First-principles data

We ran HSE06 on monoclinic PbCdS₂ [C2/m] and found that its average nearest-neighbor distance around Pb (CN = 6) is 2.943 Å and its average nearest-neighbor distance around Cd (CN = 6) is 2.790 Å.

We ran r²SCAN on monoclinic CaSrPb₂Te₄ [P2/m] and found that its average nearest-neighbor distance around Pb (CN = 6) is 3.287 Å.